According to r2SCAN, ScZrAg4 (P4/mmm, No. 123) has a ρλ product along the least favorable axis of 89.1 ×10⁻¹⁶ Ω m². At the r2SCAN level, Ni9Sn2Te (P4/mmm) shows a density of states at the Fermi level of 0.62 per eV per atom.